First-principles data

SrGaGeH in P3m1, -1% biaxial strain in the (10-10) plane | r²SCAN | lowest optical phonon at the zone centre (negative if imaginary): 118.4 cm⁻¹
Ga1 In1 Lu2 O6 in P-3m1, no. 164 | GGA-PBEsol | lowest optical phonon at the zone centre (negative if imaginary): -65.83 cm⁻¹
Pb1 S3 Se1 Sn3 in Immm, no. 71 | rVV10 (remark: doubtful: it includes the strain energy of another functional's geometry) | energy relative to the P4/mmm order: -8.262 meV/atom
Cd1 Ga4 O8 Zn1 in F-43m, no. 216, fixed CdZnIn4O8 cell | GGA-PBEsol | mean distance to the nearest neighbour: 2.128 Å | mean distance from the Ga site to its 6 nearest neighbours: 2.120 Å
Mg1 O3 Zn2 in P3m1, no. 156, (0001)-plane biaxial strain: +0.75% | rigid-ion Morse (force field) | energy relative to the unstrained cell: 0.641 meV/atom | mean in-plane stress, positive in tension: 1.142 GPa
scandium tantalate (ScTaO4) in P21, no. 4 | HSE | theoretical smallest direct gap: 4.750 eV
BiCuSeO in P4/nmm, -3% biaxial strain in the (110) plane, other dimensions held | LDA | mean electron mass: 0.19 electron masses
face-centered cubic niobium metal | revPBE (remark: doubtful: the cell is unstable against strain in DFT) | elastic constant C11: -14.60 GPa | elastic constant C12: 246.5 GPa | elastic constant C44: -45.57 GPa